Pt4Ge (Cmmm); BEEF-vdW; average DOS within approximately ±0.4 eV of the Fermi level 0.604 states/eV per atom